Computed values

Ag2HgSnTeS3 (Cm) by r²SCAN + spin-orbit coupling => spin-orbit-induced spin splitting in the valence band 25 meV, conduction-band spin splitting 45 meV, spin-splitting strength α in the conduction band 2.0 eV Å
C9H14N4O (P-1, no. 2) by r²SCAN + spin-orbit coupling => spin-orbit-induced spin splitting in the valence band 0.00 meV, spin-splitting coefficient αVB 0.00 eV Å, conduction-band spin splitting 0.00 meV, spin-splitting strength α in the conduction band 0.00 eV Å
Ag2Mg3F8 (C2/m, no. 12) by r²SCAN + spin-orbit coupling => spin-orbit-induced spin splitting in the valence band 0.00 meV, spin-splitting coefficient αVB 0.00 eV Å, conduction-band spin splitting 0.00 meV, spin-splitting strength α in the conduction band 0.00 eV Å
ordered Sr2Ge0.5Si0.5 (R-3m, no. 166) by r²SCAN + spin-orbit coupling => spin-orbit-induced spin splitting in the valence band 0.00 meV, spin-splitting coefficient αVB 0.00 eV Å, conduction-band spin splitting 0.00 meV, spin-splitting strength α in the conduction band 0.00 eV Å